DFT results

When tetragonal AuNi₈ [I4/mmm] is calculated with DFT (r2SCAN), the mean interband ε2 from 800 to 2500 nm is 37.